Task: estimate the r2SCAN+U+rVV10 result for monoclinic CoSnO₄ (P2₁/c).
Answer: net magnetization 0.00 μB/atom

Q: What does r²SCAN give for orthorhombic boron subphosphide (Cmcm)?
A: The net magnetization is 0.00 μB/atom.

Task: estimate the r2SCAN+rVV10 result for Zn9Be2Mn2As2Te10 (P3m1).
Answer: net magnetization 0.00 μB/atom

Task: estimate the r²SCAN result for monoclinic Au₂RuO₃ (Pm).
Answer: net magnetization 0.01 μB/atom

Task: estimate the r²SCAN result for monoclinic Cs₂ErGaBr₆ (P2₁/c) (remark: 4f moments left out).
Answer: net magnetization 0.00 μB/atom

Task: estimate the r²SCAN result for rhombohedral BaNi₂Cu₂Au₂ZnSn₂ (R3̄m).
Answer: net magnetization 0.00 μB/atom

Task: estimate the r2SCAN+U+rVV10 result for Fe(OH)Br (C2/m).
Answer: net magnetization 0.00 μB/atom

Q: What does r2SCAN+rVV10 give for Ge2MoO7 (P21/m)?
A: The net magnetization is 0.00 μB/atom.

Q: What does r²SCAN give for TiGeRuO6 (Pc)?
A: The net magnetization is 0.00 μB/atom.

Q: What does r2SCAN+rVV10 give for triclinic WSe₅ (P1̄)?
A: The net magnetization is 0.00 μB/atom.

Q: What does r²SCAN give for hexagonal Zr₆AlGe (P6̄m2)?
A: The net magnetization is 0.00 μB/atom.

Task: estimate the r2SCAN+U result for LaNi2O3(NO2) (I-42m).
Answer: net magnetization 0.00 μB/atom

Q: What does r²SCAN give for orthorhombic SrNbWO₆ (P2₁2₁2₁) (remark: the magnetic order is undecided)?
A: The net magnetization is 0.00 μB/atom.

Task: estimate the r²SCAN result for tetragonal Ru₂Cu₃ (I4/mmm).
Answer: net magnetization 0.00 μB/atom

Q: What does r2SCAN+rVV10 give for monoclinic NbWS₅ (P2₁/m)?
A: The net magnetization is 0.00 μB/atom.

Q: What does r²SCAN give for NaZnAlN2 (P2/m)?
A: The net magnetization is 0.00 μB/atom.

Q: What does r²SCAN give for rhombohedral TaNi₄CuZn₃Ga (R3m)?
A: The net magnetization is 0.00 μB/atom.

Task: estimate the r²SCAN result for CaAl2TaS6 (P1) (remark: the magnetic order is undecided).
Answer: net magnetization 0.02 μB/atom

Task: estimate the r²SCAN result for orthorhombic HfVZn₂ (Pmn2₁).
Answer: net magnetization 0.00 μB/atom

Q: What does r²SCAN give for monoclinic Y₂MgRuO₆ (P2₁/c)?
A: The net magnetization is 0.00 μB/atom.

Task: estimate the r2SCAN+rVV10 result for trigonal Co₂PdBi (P3) (remark: the magnetic order is undecided).
Answer: net magnetization 0.90 μB/atom

Q: What does r2SCAN+U give for monoclinic Ni₂Ga₂O₅ (C2) (remark: the magnetic order is undecided)?
A: The net magnetization is 0.06 μB/atom.

Task: estimate the r²SCAN result for hexagonal Nb₂VN₃ (P6₃/mmc).
Answer: net magnetization 0.00 μB/atom

Task: estimate the r2SCAN+rVV10 result for rhombohedral Sr₃As₄O₁₂Br₂ (R3̄).
Answer: net magnetization 0.00 μB/atom

Q: What does r²SCAN give for monoclinic CoNi₂Ge₂ (C2/m)?
A: The net magnetization is 0.00 μB/atom.

Q: What does r²SCAN give for monoclinic BeMnF₆ (P2₁/c) (remark: the magnetic order is undecided)?
A: The net magnetization is 0.38 μB/atom.

Q: What does r2SCAN+rVV10 give for triclinic platinum trifluoride (P1̄)?
A: The net magnetization is 0.00 μB/atom.
Experimentally, PtF3 (LiSbF6 type, R-3) has a saturation moment per atom of 0.2 μB (4.2 K, magnetization vs 1/H).

Task: estimate the r2SCAN+rVV10 result for tetragonal SnOS (I4/m).
Answer: net magnetization 0.00 μB/atom

Task: estimate the r2SCAN+rVV10 result for tetragonal TiTa₂O₇ (I4̄m2).
Answer: net magnetization 0.00 μB/atom

Task: estimate the r²SCAN result for Zn2InO4 (C2/m) (remark: the magnetic order is undecided).
Answer: net magnetization 0.05 μB/atom

Task: estimate the r2SCAN+rVV10 result for AgTiS2 (R-3m).
Answer: net magnetization 0.00 μB/atom

Task: estimate the r2SCAN+rVV10 result for trigonal MgNi₂Bi (P3) (remark: the magnetic order is undecided).
Answer: net magnetization 0.17 μB/atom